Calculations on orthorhombic CdPb2S3 [Imm2] with DFT-PBEsol yield a G_H of 20.46 GPa, an E_VRH of 53.14 GPa, a Poisson's ratio (Voigt–Reuss–Hill average) of 0.299, a polycrystalline longitudinal sound velocity of 3.169 km s⁻¹ and a transverse wave speed c_T in a polycrystalline solid of 1.698 km s⁻¹.